Within r2SCAN+rVV10, Fm-3m TaN(100) on P31c Si3N4(10-10) is found to have a shortest distance across of 1.68 Å and an interface dipole of -2.79 eV.
Ba0.5Pb0.5TiO3/KNbO3 on Ba0.5Pb0.5TiO3(001) was studied in a dielectric-dependent hybrid + spin-orbit coupling, where its hole barrier from the first layer into the second equals 0.760 eV, its calculated first layer's gap equals 2.55 eV and its calculated second layer's gap equals 2.93 eV.
Within r2SCAN+rVV10 with HSE06 band edges, the Fd-3m ZnAl2O4 (110)/Fd-3m ZnGa2O4 (110) interface is found to have a valence offset (film less substrate) of 0.130 eV and a conduction offset (film less substrate) of 1.75 eV.
P63mc AlN(11-20) on 4H SiC(11-20) was studied in r2SCAN+rVV10, where its work of separation equals 4.65 J/m², its shortest distance across equals 1.82 Å and its interface dipole equals -1.70 eV.
the CdTe–MgTe heterointerface grown on Cd0.6875Mg0.3125Te(001) was studied in HSE06 + spin-orbit coupling, where its electron barrier from the first layer into the second equals 1.01 eV, its hole barrier from the first layer into the second equals 0.684 eV, its calculated first layer's gap equals 1.26 eV and its calculated second layer's gap equals 2.96 eV.
Within r2SCAN+rVV10 with HSE06 band edges, the P6_3mc ZnO (10-10)/Pmn2_1 AgCd2GaS4 (110) interface is found to have a valence offset (film less substrate) of -0.842 eV and a conduction offset (film less substrate) of -0.547 eV.
Within r²SCAN, TiNb2V9B8C4 (space group Cmmm) is found to have a density of 5.95 g/cm³, a cohesive energy of 6.62 eV/atom and a states at Fermi level of 0.538 per eV per atom.
P63/mmc BN(0001) on Fd-3m Ge(111) was studied in r2SCAN+rVV10 with HSE06 band edges, where its valence offset (film less substrate) equals -2.71 eV and its conduction offset (film less substrate) equals 2.13 eV.
Within r2SCAN+rVV10, I4/mmm In(101) on R-3 NiTiO3(0001) (remark: this method failed a lab check: work of separation) is found to have a work of separation of 1.06 J/m².
the I4/mmm Sr2ZnN2 (001)/R-3m Ba2NF (10-14) interface was studied in r2SCAN+rVV10 with HSE06 band edges, where its valence offset (film less substrate) equals -0.152 eV and its conduction offset (film less substrate) equals -0.370 eV.
the R-3m KNdS2 (10-14)/Fm-3m PbS (100) interface was studied in r2SCAN+rVV10 with HSE06 band edges (remark: 4f levels left out), where its valence offset (film less substrate) equals -1.59 eV and its conduction offset (film less substrate) equals 1.04 eV.
Within r2SCAN+rVV10, a film of Cmcm TiSi2 (010) on F-43m BP (110) (remark: this method failed a lab check: work of separation) is found to have a work of separation of 2.42 J/m².
Within r2SCAN+rVV10, a film of P-62m TaN (10-11) on Fm-3m SrTe (100) is found to have a shortest distance across of 2.50 Å and an interface dipole of 0.898 eV.
Within r2SCAN+rVV10, a film of Pm-3m FeCo (110) on Fd-3m ZnAl2O4 (110) (remark: this method failed a lab check: work of separation) is found to have a work of separation of 1.46 J/m².
Within r2SCAN+rVV10, a film of Fd-3m HfMo2 (111) on C2/m Nb2Se (100) is found to have a work of separation of 3.00 J/m², a shortest distance across of 2.58 Å and a contact potential of 0.820 eV.
a film of Fm-3m LiBr (110) on I-42d CuGaS2 (110) was studied in r2SCAN+rVV10, where its work of separation equals 0.654 J/m², its shortest distance across equals 2.51 Å and its interface dipole equals -0.935 eV.
a SnInPd(131) slab (space group Fmmm, orthorhombic) was studied in r²SCAN, where its work function equals 4.20 eV.
Within r2SCAN+rVV10, a film of I-42d ZnGeAs2 (100) on I4/mcm AgAuF4 (100) is found to have a work of separation of 2.12 J/m², a shortest distance across of 1.75 Å and an interface dipole of -2.45 eV.
Within HSE06 + spin-orbit coupling, the In0.25Ga0.75As0.125Sb0.875–Ga0.75Al0.25Sb heterointerface grown on GaSb(001) is found to have an electron barrier from the first layer into the second of 0.414 eV, a hole barrier from the first layer into the second of 0.105 eV, a calculated first layer's gap of 0.361 eV and a calculated second layer's gap of 0.880 eV.
Within r2SCAN+rVV10, R-3c LaAlO3(10-14) on F-43m AlP(110) is found to have a work of separation of 2.08 J/m², a shortest distance across of 1.79 Å and an interface dipole of -2.10 eV.
Mg2Zr2N (space group P-3m1) was studied in vdW-DF-cx, where its net moment equals 0.00 μB per atom.
Within r2SCAN+rVV10, a film of Pnnm RuP2 (101) on Pnnm FeAs2 (101) is found to have a work of separation of 2.72 J/m², a shortest distance across of 2.29 Å and an interface dipole of 0.205 eV.
Within HSE06 + spin-orbit coupling, In0.625Ga0.375As/Al0.5625Ga0.4375As0.875Sb0.125 on In0.125Al0.875As(001) is found to have an electron barrier from the first layer into the second of 0.908 eV, a hole barrier from the first layer into the second of 0.278 eV, a calculated first layer's gap of 0.583 eV and a calculated second layer's gap of 1.77 eV.
Within r2SCANh, AlFeNa2O4 (space group P4_1, tetragonal) is found to have a largest atomic moment of 3.71 μB, a magnetisation of 0.00 T and a lead of parallel spins over the best other order of -175 meV per magnetic atom.